DFT results

Formula  Symmetry  System  Method  Remark  Result
Ta3HfMn2Sb2  Pm, #6  -  r²SCAN  -  DOS within ~0.4 eV of EF 0.652 states/eV per atom; degree of spin polarisation around EF -1.27 %; highest spin moment of any atom 3.002 Bohr magnetons
CdGeAs2 (cadmium germanium diarsenide)  Amm2, #38  -  PBE+D3  -  DOS within ~0.4 eV of EF 0.286 states/eV per atom
Co3NiO6  R3, #146  -  PBEsol  -  DOS within ~0.4 eV of EF 0.525 states/eV per atom; degree of spin polarisation around EF 28.78 %; highest spin moment of any atom 0.698 Bohr magnetons
RuNiSi4  P4/mmm, #123  iridium substitutional on ruthenium, 1 in 4  revPBE  -  DOS within ~0.4 eV of EF 0.313 states/eV per atom
L12 TaIr3  -  neutral carbon interstitial defect, 32-atom cell  r²SCAN  -  DOS within ~0.4 eV of EF 0.372 states/eV per atom
HfZr2Ti2N5  Cm  neutral Zr vacancy (site 2 of 2), 30-atom cell  PBEsol  -  DOS within ~0.4 eV of EF 0.292 states/eV per atom
TiIrSi  Pnma  neutral Ir vacancy, 24-atom cell  PBE  doubtful: the average over energy may be far from the value at the Fermi level itself, and can even change the other way  DOS within ~0.4 eV of EF 0.671 states/eV per atom
Cs3Y3N2  P-62m, #189  -  LAK  -  DOS within ~0.4 eV of EF 0.815 states/eV per atom